DFT results

With r²SCAN-L, we obtain for the MnAl5 (10-10) surface [No. 189] (16.2 Å film) (remark: doubtful: it includes the strain energy of another functional's geometry) a surface energy of 1.28 J/m2.

Calculations on the (010) surface of Sr2Cu [Pnma] (8.6 Å film) with rev-vdW-DF2 (remark: doubtful: it includes the strain energy of another functional's geometry) yield a surface energy of 0.59 J/m2.

With PBEsol, we obtain for the V3CrMn (001) surface [No. 63] (8.1 Å film) a surface energy of 3.22 J/m2.

With r²SCAN, we obtain for the Sc3PdO (110) surface [No. 63] (9.5 Å film) a surface energy of 1.42 J/m2.

With SG4, we obtain for the TaW4Mo5 (101) surface [No. 123] (12.4 Å film) (remark: doubtful: it includes the strain energy of another functional's geometry) a surface energy of 3.93 J/m2.

With MS-PBEl, we obtain for the Ni8SnAs2 (100) surface [No. 2] (8.2 Å film) (remark: doubtful: it includes the strain energy of another functional's geometry) a surface energy of 1.42 J/m2.

With PET-MAD-S 1.6 (machine-learned potential), we obtain for the tetragonal FeSi2 (001) surface (5.1 Å film) a surface energy of 2.00 J/m2.

With PBEsol, we obtain for the Cd2HgSe2Te (11-20) surface [No. 156] (8.8 Å film) a surface energy of 0.24 J/m2.

Calculations on the CuAu5Sn4 (110) surface [No. 79] (11.8 Å film) with BLYP (remark: doubtful: it includes the strain energy of another functional's geometry) yield a surface energy of 0.28 J/m2.

Calculations on the Sc3Ru2Pt (110) surface [No. 123] (9.1 Å film) with r²SCAN yield a surface energy of 1.96 J/m2.

Calculations on the Ti5Si (10-10) surface [No. 155] (8.6 Å film) with PBEsol yield a surface energy of 2.21 J/m2.

Calculations on the Ti2VSi2Ge (010) surface [No. 65] (12.8 Å film) with LDA (remark: doubtful: it includes the strain energy of another functional's geometry) yield a surface energy of 1.40 J/m2.

With PBEsol, we obtain for the (100) surface of Mg3WRh4 [I4/mmm] (8.7 Å film) a surface energy of 1.93 J/m2.

With HSE06, we obtain for the (10-11) surface of Cu3Si2 [R-3m] (6.9 Å film) (remark: doubtful: it includes the strain energy of another functional's geometry) a surface energy of 1.15 J/m2.

Calculations on the Ti3Mo2 (0001) surface [No. 166] (4.6 Å film) with PBEsol yield a surface energy of 2.36 J/m2.

With r²SCAN+SOC, we obtain for the Mg2IrSi2 (100) surface [No. 127] (12.4 Å film) a surface energy of 1.74 J/m2.